{"compound": "gas-phase ion-pair formation e⁻ + Sn(OtBu) → Sn⁻ + OtBu⁺ (rearranged) + e⁻", "method": "ωB97M-V//ωB97X-D3(BJ)", "remark": "not checked against measurements", "thermochemical threshold energy at 0 K [eV]": 7.92}
{"compound": "gas-phase reaction Ir(dmap)3 + H2O → Ir(OH)(dmap)2 + Hdmap", "system": "dmap: 1-dimethylamino-2-propoxo", "method": "PBE0-D3(BJ)", "remark": "not checked against measurements; the saddle lies below the separated products; the barrier from the reactants' complex may be much higher", "activation enthalpy at 298 K (one step, from separated reactants) [kJ/mol]": 0.0, "activation entropy at 298 K and 1 bar (one step, from separated reactants) [J/(mol K)]": -131}
{"compound": "bare Cu(111)", "system": "reaction HfCp(NMe2)3 → C11H22HfN3* + H* (by C-H scission; HfCp(NMe2)3 = (cyclopentadienyl)tris(dimethylamido)hafnium) at a full inhibitor layer of 1,3-dimethylimidazol-2-ylidene (bound by IMe → C5H7N2* + ½ H2; 3.4 per nm²), less one molecule per cell,, 1.48 nm² cell", "method": "r2SCAN+rVV10", "remark": "an unconfirmed saddle; the inhibitors move aside, over an unknown barrier", "Bader charge of the reacting Cu atom at the transition state [e]": -0.02, "Bader charge of the reacting C atom at the transition state [e]": 0.49, "Bader charge of the reacting H atom at the transition state [e]": -0.26}
{"compound": "isolated slab with 8 metal-atom layers built from bulk P42/nmc HfO₂ in the (100) orientation", "system": "indexed on a 3.6 × 3.6 × 5.2 Å cell, at -1.5% biaxial strain, bare", "method": "r2SCAN+rVV10", "remark": "not checked against measurements; the film left that phase as it relaxed, and what it became depends on the search; the k-mesh can miss a band edge", "ionisation energy (mean of both faces) [eV]": 5.83, "electron affinity (mean of both faces) [eV]": 1.70, "computed band gap (counting any surface states) [eV]": 4.13}
{"compound": "clean Pt(111) surface after uptake of 11.2 I atoms/nm²", "system": "reaction I(g) → I(surface), 0.80 nm² cell", "method": "r2SCAN+rVV10", "remark": "this method missed its lab check; a rebuilt layer, which a real surface needn't reach; r2SCAN+rVV10's magnetism here may be an artefact", "mean reaction energy (from zero up to this coverage) [eV]": -2.14}
{"compound": "Si dangling bond (backed by three O) near the interface of SiO2 on Si(001) under 1.5% biaxial tension", "system": "3.6 Å into the amorphous SiO2 from interface 2", "method": "r2SCAN", "remark": "one site in one model; shallow levels aren't counted", "stable charge across the gap of Si [e]": 0.00}
{"compound": "Sr₇Au₃", "space_group": "P6₃mc", "system": "r2SCAN structure", "method": "LAK", "mean Fermi velocity [×10⁵ m/s]": 2.80}
{"compound": "reaction SF₆(g) + e⁻ → SF₅⁺(g) + F⁻(g) + e⁻", "method": "CCSD(T)//ωB97X-D3(BJ)", "remark": "not checked against measurements", "thermochemical threshold energy at 0 K [eV]": 10.68}